Calculated properties

A S atom occupying a N lattice site in beta-silicon nitride (space group P6$_{3}$/m) (2c (on the threefold axis) N site, charge +1) was studied in PBEsol (remark: its small supercell probably lowers the symmetry), where its distance from S to Si (the 3 nearest Si) equals 2.10 Å and its stretching force constant between S and Si (the 3 nearest Si) equals 11.9 eV/Å².